When AsIn6P2Sb3 (P31m) is calculated with optB88-vdW, the excess enthalpy over a mechanical mixture of P3m1 In2PSb and P3m1 In2AsSb is -0.995 meV atom⁻¹.
When As2In6PSb3 (P31m) is calculated with PBE0 (remark: doubtful: it includes the strain energy of another functional's geometry), the excess enthalpy over a mechanical mixture of P3m1 In2PSb and P3m1 In2AsSb is -0.895 meV atom⁻¹.